Calculations on CuIn2GeO6 (Pbca) with DFT-r2SCAN yield a calculated minimum direct energy gap of 1.42 eV. Calculations on NiZnP2 (P-3m1) with the RPA on the bulk modulus (on r²SCAN's orbitals) yield a B_RPA of 115 GPa. With G0W0@HSE06, we obtain for MgFeVO4 (Imma) (start: HSE06) a QP energy gap E_g from HSE06-based G0W0 of 1.88 eV, a minimum spin-conserving direct band gap (HSE06+G0W0) of 2.01 eV, an exchange splitting of the conduction band minimum from G0W0 on top of HSE06 of 2.56 eV and a valence band edge spin splitting (HSE06+G0W0) of 1.68 eV. With DFT-r2SCAN, we obtain for Mo7C2 (P21) a total magnetic moment per atom of 0.00 μB per atom. Calculations on In33As28S7 (R3) with r²SCAN+rVV10 yield a ρ_calc of 5.31 g/cm³, a decomposition energy (negative if stable) of 30 meV atom⁻¹, a cohesive energy of 3.26 eV per atom and a total density of states (TDOS) at E_F of 0.07 per eV per atom. Calculations on titanium oxide (Ti8O13) (R-3) with r²SCAN+U yield a bulk modulus of 162 GPa. With r²SCAN+rVV10, we obtain for Zn10Fe3P11S36 (P1) a total magnetic moment per atom of 0.05 μB per atom. Calculations on ZnGeSb2 (P21/m) with r²SCAN+rVV10 yield a formation energy of 0.01 eV per atom.